{"compound": "O₅Ta₂(010) slab", "space_group": "Cmmm, No. 65", "system": "6.5 Å thick", "method": "PBEsol", "E_surf [J/m²]": 0.77}
{"compound": "high-temperature clinoenstatite (MgO₃Si)", "system": "(001) facet, 4.9 Å thick", "method": "MACE-MPA-0+D3(BJ) (machine-learned potential)", "E_surf [J/m²]": 1.29}
{"compound": "AsSbSnZn(112̄0) slab", "space_group": "R3m, No. 160", "system": "4.3 Å thick", "method": "rev-vdW-DF2", "remark": "doubtful: it includes the strain energy of another functional's geometry", "E_surf [J/m²]": 0.49}
{"compound": "theta-Al₂O₃(110) slab", "system": "8.6 Å thick", "method": "PBEsol", "remark": "doubtful: it includes the strain energy of another functional's geometry", "E_surf [J/m²]": 2.24, "expt.": "Al2O3 (phase not stated): mean surface energy 0.905 J/m² (face)"}
{"compound": "ordered W₀.₈Mo₀.₂(100) slab", "space_group": "C2/m, No. 12", "system": "12.9 Å thick", "method": "LDA", "remark": "doubtful: it includes the strain energy of another functional's geometry", "E_surf [J/m²]": 4.13}
{"compound": "Ca2Y2CAs2", "space_group": "P-6m2", "system": "(11-20) surface, 4.2 Å film", "method": "PBEsol", "E_surf [J/m²]": 0.71}
{"compound": "Co₃Nb(0001) slab", "space_group": "P6₃/mmc, No. 194", "system": "4.1 Å thick", "method": "PBEsol", "remark": "doubtful: it includes the strain energy of another functional's geometry", "E_surf [J/m²]": 2.89}
{"compound": "RuSiTi(001) slab", "space_group": "Pnma, No. 62", "system": "7.2 Å thick", "method": "r2SCAN", "remark": "doubtful: it includes the strain energy of another functional's geometry", "E_surf [J/m²]": 2.62}
{"compound": "As₂MgSn(112̄0) slab", "space_group": "R3m, No. 160", "system": "8.6 Å thick", "method": "SevenNet-l3i5 (machine-learned potential)", "E_surf [J/m²]": 0.40}
{"compound": "MgZnO2", "space_group": "R3m", "system": "(11-20) surface, 4.9 Å film", "method": "MACE-MPA-0 (machine-learned potential)", "E_surf [J/m²]": 1.18}
{"compound": "rock-salt HfN", "space_group": "Fm-3m", "system": "(001) surface, 6.8 Å film", "method": "PBE", "remark": "doubtful: it includes the strain energy of another functional's geometry", "E_surf [J/m²]": 1.37}
{"compound": "ordered Ba₀.₅Sr₀.₅Si₂(100) slab", "space_group": "I4̄m2, No. 119", "system": "4.5 Å thick", "method": "PBEsol", "E_surf [J/m²]": 0.85}
{"compound": "As₂BGa(112̄0) slab", "space_group": "R3m, No. 160", "system": "11.2 Å thick", "method": "PET-OMat-S (machine-learned potential)", "E_surf [J/m²]": 0.36}
{"compound": "CoAg", "space_group": "P-6m2", "system": "(11-20) surface, 6.8 Å film", "method": "PBE", "E_surf [J/m²]": 0.97}
{"compound": "Al₂NiRu(110) slab", "space_group": "P4/mmm, No. 123", "system": "4.2 Å thick", "method": "PET-OMat-S (machine-learned potential)", "E_surf [J/m²]": 1.96}
{"compound": "hcp Ir(101̄0) slab", "space_group": "P6₃/mmc, No. 194", "system": "11.8 Å thick", "method": "MEAM (force field)", "E_surf [J/m²]": 2.86}
{"compound": "Nb2C", "space_group": "Pnma", "system": "(100) surface, 21.7 Å film", "method": "optB88-vdW", "remark": "doubtful: it includes the strain energy of another functional's geometry", "E_surf [J/m²]": 3.22}
{"compound": "delta′-Ti2N", "space_group": "I41/amd", "system": "(001) surface, 8.8 Å film", "method": "PBEsol", "E_surf [J/m²]": 2.14}
{"compound": "CoPtSi₂(001) slab", "space_group": "P2₁, No. 4", "system": "4.7 Å thick", "method": "PBEsol", "E_surf [J/m²]": 1.03}
{"compound": "hexagonal antiperovskite Ba₃NSb(112̄0) slab", "system": "11.4 Å thick", "method": "RPBE", "remark": "doubtful: it includes the strain energy of another functional's geometry", "E_surf [J/m²]": 0.53}
{"compound": "IrRu(110) slab", "space_group": "P4/mmm, No. 123", "system": "3.8 Å thick", "method": "PBEsol", "E_surf [J/m²]": 3.44}
{"compound": "ordered MnP₀.₅As₀.₅(010) slab", "space_group": "Pmc2₁, No. 26", "system": "11.8 Å thick", "method": "AM05", "remark": "doubtful: it includes the strain energy of another functional's geometry", "E_surf [J/m²]": 2.26}
{"compound": "Hg2ZnTe3", "space_group": "Imm2", "system": "(010) surface, 6.7 Å film", "method": "Stillinger-Weber (force field)", "E_surf [J/m²]": 0.44}
{"compound": "Co2NiSi6", "space_group": "Immm", "system": "(110) surface, 9.2 Å film", "method": "LDA", "E_surf [J/m²]": 1.70}